Calculated properties

PBEsol+D3 run on monoclinic CaCdF4 (calcium cadmium fluoride) (No. 12), (100)-oriented surface, t_film = 18.7 Å finished: E_vac − E_CBM = 3.51 eV
DFT (PBE) run on tetragonal Ni2Cu intermetallic (No. 139), (100)-oriented surface, t_film = 3.7 Å finished: net magnetic moment μ = 0.45 μB per atom
DFT (PBEsol) run on B2 CoAl finished: density ρ = 6.344 g/cc, mean nearest-neighbor separation = 2.444 Å, mean interatomic distance between aluminum and its 12 nearest neighbouring atoms = 2.570 Å, mean interatomic distance between cobalt and its 12 nearest neighbouring atoms = 2.570 Å; vs experimental value: density = 6.04 g/cm³ (cubic, theoretical density)
HSE06@PBE run on wurtzite zinc selenide, (10-10)-oriented surface, t_film = 13.8 Å finished: ionization energy = 6.32 eV; vs experimental value: ZnSe (F-43m): ionisation energy = 6.7 eV (approximate)
r²SCAN+D3(BJ) run on MgCdZnO3 (Cm), (010) surface, 6.6 Å film finished: E_vac − E_CBM = 4.02 eV
HSE06@PBE run on rhombohedral ordered LiTa0.5Nb0.5O3 (No. 148) finished: calculated Eg = 4.73 eV
DFT (PBEsol) run on orthorhombic MnFe2Al intermetallic (No. 71), Pt_{Fe} center, biaxially strained by +0.75% in the (100) plane ({110} in cubic notation), substituted fraction 1/16 finished: a-axis lattice constant = 3.983 Å, lattice parameter b = 3.990 Å, unit-cell edge length c = 5.628 Å, average distance from the impurity site to the 8 nearest atoms = 2.516 Å, volume change per atom = 0.977 %
optB88-vdW run on gamma-GaSe (R3m), sheet, 1 layer finished: ionization energy = 6.12 eV; vs experimental value: GaSe (phase not stated): ionisation energy = 5.4 eV